DFT results

BaCaZn (#129) by HSE06 → elastic constant C33 27.56 GPa, elastic constant C44 8.61 GPa, νH 0.228, longitudinal sound speed in the polycrystalline material 3.010 km s⁻¹, transverse elastic wave velocity in the polycrystal 1.787 km s⁻¹, ΘD (elastic) 175.8 K
TaNiAs (#189) by PBEsol → elastic constant C33 253.2 GPa, elastic constant C44 88.12 GPa, νH 0.350, longitudinal sound speed in the polycrystalline material 4.959 km s⁻¹, transverse elastic wave velocity in the polycrystal 2.383 km s⁻¹, ΘD (elastic) 331.9 K